monoclinic RbH2PO4 (space group P21/c) / r2SCAN meta-GGA / mean Bader basin volume (Rb) 27.0 Å³ / mean Bader basin volume (H) 1.2 Å³ / mean Bader basin volume (P) 2.9 Å³ / mean Bader basin volume (O) 18.3 Å³
hexagonal InGaSe3 (space group P6_1) / r2SCAN+rVV10 / mean Bader basin volume (In) 19.3 Å³ / mean Bader basin volume (Ga) 14.4 Å³ / mean Bader basin volume (Se) 33.0 Å³
triclinic KAg2MnCl8 (space group P-1) / r2SCAN+U+rVV10 / mean Bader basin volume (K) 21.9 Å³ / mean Bader basin volume (Ag) 19.2 Å³ / mean Bader basin volume (Mn) 9.4 Å³ / mean Bader basin volume (Cl) 27.7 Å³
triclinic C14H16Cl2GaNP2S2 (space group P-1) / r2SCAN+rVV10 / mean Bader basin volume (N) 19.3 Å³ / mean Bader basin volume (H) 6.7 Å³ / mean Bader basin volume (Ga) 11.6 Å³ / mean Bader basin volume (C) 12.0 Å³ / mean Bader basin volume (P) 6.2 Å³ / mean Bader basin volume (S) 32.2 Å³